Q: What does HSE06 + one-dimensional multiphonon theory give for H at an interstitial site neighboring Mg on the Hf site in m-hafnium oxide (M_tot = 1 μ_B at q = -2, M_tot = 0 μ_B at q = -3, metastable state at q = -2) (remark: one charge is never the lowest (negative U); the pair isn't bound at some charges; one vibration describes it poorly; such values missed their lab check badly, and real capture can be far faster)?
A: The electron-capture cross section of the -2 charge state at room temperature, direct multiphonon process is 4.9e-22 cm², the electron-capture cross section of the -2 charge state at 450 K, direct multiphonon process is 4.3e-20 cm², the electron capture coefficient C_n at room temperature by direct multiphonon capture, initial charge state -2 is 4.6e-15 cm³/s and the E_a of the electron capture cross section around 300 K, defect initially in charge state -2 is 0.32 eV.

Task: estimate the DLPNO-CCSD(T)/CBS//B3LYP-D4 plus ωB97M-V/SMD solvation result for the wet-etch step in which HF in water breaks the Si–Si bond of the SiH3-SiH3 model of silicon (no added explicit water, 1 mol L⁻¹ etchant, direct reaction path bypassing any adduct) (remark: this method missed its lab check; the change with temperature is unreliable).
Answer: log10 of the per-bond transition state theory rate in s⁻¹ at 80 °C in 1 M etchant -17.7

Task: estimate the ωB97X-D3(BJ) result for the gas-phase abstraction Hf(N(CH3)2)3Cp + OH → Hf(CH3NCH2)(N(CH3)2)2Cp + H2O.
Answer: C–H bond distance (reacting bond, first reactant) 1.11 Å, Mayer bond order in reactant 1 of the C–H bond involved in the reaction 0.95, Hirshfeld stockholder charge of the first reactant's hafnium atom 0.63 e and q_Hirshfeld(C) at the reaction site in the first reactant -0.07 e

Q: What does TASK on r²SCAN+rVV10 geometries give for γ-InSe in space group R3m with Zn on 2% of its In sites, N(Zn) = 3.4×10²⁰ cm⁻³ (3D bulk layered phase, charge-neutral ordered dopants, site bonded to 3 Se and 1 In, lower half of its layer along z, undoped r2SCAN+rVV10 cell, 3m dopant site, no spin-orbit) (remark: not checked against measurements; another form is close in energy, and other methods may prefer it)?
A: The energy of the VBM above the Fermi level for the undoped host at the same hole concentration, assuming rigid bands is 0.248 eV and the D(E_F) for rigid bands of the pure host at matched hole density is 2.3e+21 per eV per cm³.

Q: What does r²SCAN give for an O vacancy near the interface of La-doped HfO2/SiO2 on Si(001) (0.3 Å into the amorphous SiO2 from interface 3, the second interface of SiO2 with HfO2, total charge 0, reaction: the O vacancy + H2 → 2 H on its cations) (remark: one path at one site in one model; only H's modes are counted; not checked against measurements)?
A: The ZPE(TS) − ZPE(initial state), H isotope is -0.025 eV, the ZPE correction to the forward barrier (D) is -0.018 eV, the zero-point energy correction to the reverse barrier for hydrogen is -0.040 eV, the zero-point contribution to the barrier of the back reaction with deuterium is -0.028 eV, the ZPE(final state) − ZPE(initial state), H isotope is 0.015 eV and the ZPE(final state) − ZPE(initial state), D isotope is 0.011 eV.

Task: estimate the r²SCAN molecular dynamics result for one impact of a neutral 15 eV Ar atom on clean (100) surface of Si0.5Ge0.5 with a p(2×2) arrangement of buckled dimers (normal incidence, impact parameter 0.80 Å to a topmost Ge and 1.81 Å to a second Ge 1.5 Å below the top, T = 0 K) (remark: not checked against measurements; one trajectory, not a mean).
Answer: exit energy of the reflected Ar 3.53 eV, scattered Ar energy normalized to its incident energy 23.5 %, polar emission angle of reflected argon, measured from the target normal 30 deg and angular deflection of the scattered argon from its initial direction 150 deg

Q: What does r²SCAN+rVV10 give for one adsorbed Os atom on an Ir(111) substrate (remark: functionals disagree on its spin)?
A: The d(ad–Ir), shortest, most stable site is 2.41 Å, the height above the topmost atom of the clean surface at the most stable adsorption site is 1.79 Å, the Bader charge in the most favourable adsorption site is 0.19 e, the Hirshfeld spin moment (absolute value) of the adsorbed atom at its global-minimum adsorption site is 1.84 μB and the relative energy of the hcp site with respect to the fcc site is -0.118 eV.

Task: estimate the r²SCAN-D4//ωB97X-D3(BJ) result for the gas-phase protolysis Ir(EtCp)(CO)2 + CH3OH → Ir(CH3O)(CO)2 + EtCpH (EtCpH: 1-ethylcyclopentadiene) (remark: the same calculation in ωB97M-V missed its lab check on activation energies; the saddle lies below the separated products; part of the path wasn't followed, so the barrier may be higher).
Answer: activation enthalpy ΔH‡ at 298 K for the singlet pathway from isolated reactants 59.6 kJ/mol